DFT results

rhombohedral K₃U₃VSe₈ in R3̄m, rhombohedral by r²SCAN+rVV10 => spin polarization of the current 100 %